DFT results

| Compound | Symmetry | Case | Functional | N(E) within ~0.4 eV of EF [states/eV per atom] |
|---|---|---|---|---|
| B2 TiRu | - | - | revTPSS | 0.277 |
| Al4 Cu4 Mo3 V1 | No. 107 | under 8 GPa pressure | hybrid DFT (HSE06) | 0.319 |